LAK predicts that alpha-Zr in P63/mmc has an electronic DOS in a window of about ±0.4 eV centered on the Fermi energy of 0.852 states/eV per atom.

RPBE gives Mo2WSi6(001) in C222 (13.2 Å film) (remark: doubtful: it includes the strain energy of another functional's geometry) a surface energy per unit area of 1.8 J m⁻².

DFT-LDA gives a tungsten dopant on a niobium site (W_{Nb}) in NbTaC2 in R-3m (1 in 7) an electronic DOS in a window of about ±0.4 eV centered on the Fermi energy of 0.344 states/eV per atom.

GGA-PBE predicts that the (100) surface of KIn4 in I4/mmm (9.9 Å film) has an electronic DOS in a window of about ±0.2 eV centered on the Fermi energy of 0.549 states/eV per atom.